Calculations on ordered CdSe0.5Te0.5 (space group C2, No. 5) with PBEsol yield a ΔE relative to the C222 configuration of 2.825 meV/atom. Calculations on ZrGe3O8 (space group P2/c, No. 13) (P2/c order with 25% unlike pairs) with PBEsol yield a ΔE relative to the C222 configuration of -19.01 meV/atom.